{"compound": "Mg₄Mo₃O₁₂(001) surface", "space_group": "Pnma", "method": "r2SCAN+U", "adsorption energy of H on an anion [eV]": -0.42}
{"compound": "BiAlSn₆O₁₆(101̄) surface", "space_group": "C2/m", "system": "on: anion", "method": "r2SCAN meta-GGA", "adsorption energy of H on an anion [eV]": -2.99}
{"compound": "MgSc₅Nb₆O₂₄(21̄1) surface", "space_group": "P1̄", "system": "on: anion", "method": "r2SCAN meta-GGA", "adsorption energy of H on an anion [eV]": -2.91}
{"compound": "Y₅W₄Mo₂O₂₆(11̄0) surface", "space_group": "P1̄", "system": "on: anion", "method": "r2SCAN+U", "adsorption energy of H on an anion [eV]": -3.02}
{"compound": "NaCa₃IrO₆(112̄0) surface", "space_group": "R3̄c", "system": "on: anion", "method": "r2SCAN meta-GGA", "adsorption energy of H on an anion [eV]": -1.07}
{"compound": "Sr₂FeScO₅(001) surface", "space_group": "P2₁/c", "system": "on: anion", "method": "r2SCAN+U", "adsorption energy of H on an anion [eV]": -0.72}
{"compound": "Ba₄Ru₃O₁₀(010) surface", "space_group": "Cmce", "method": "r2SCAN meta-GGA", "adsorption energy of H on an anion [eV]": -0.71}
{"compound": "CoTiO3", "space_group": "R-3", "system": "(0001) surface, on: anion", "method": "r2SCAN+U", "adsorption energy of H on an anion [eV]": 0.54}
{"compound": "MnAlTi₅TaO₁₆(100) surface", "space_group": "Cmm2", "system": "on: anion", "method": "r2SCAN+U", "adsorption energy of H on an anion [eV]": -2.93}
{"compound": "Ba₂PbTiO₆(211) surface", "space_group": "Fm3̄m", "system": "on: anion", "method": "r2SCAN meta-GGA", "adsorption energy of H on an anion [eV]": -1.17}
{"compound": "Y₂Th₂UO₁₀(0001) surface", "space_group": "R3̄m", "system": "on: anion", "method": "r2SCAN meta-GGA", "adsorption energy of H on an anion [eV]": -0.91}
{"compound": "CoGe2O6", "space_group": "P42/mnm", "system": "(110) surface, on: anion", "method": "r2SCAN+U", "adsorption energy of H on an anion [eV]": -2.61}
{"compound": "MoO3", "space_group": "P212121", "system": "(001) surface, on: anion", "method": "r2SCAN meta-GGA", "adsorption energy of H on an anion [eV]": -0.66}
{"compound": "BaMo(PO4)2", "space_group": "C2/m", "system": "(11-2) surface, on: anion", "method": "r2SCAN+U", "adsorption energy of H on an anion [eV]": -0.76}
{"compound": "Ca5V3O13", "space_group": "P63/m", "system": "(10-11) surface, on: anion", "method": "r2SCAN+U", "adsorption energy of H on an anion [eV]": -2.84}
{"compound": "Ag3PO4", "space_group": "P-43n", "system": "(110) surface", "method": "r2SCAN meta-GGA", "adsorption energy of H on an anion [eV]": -0.06}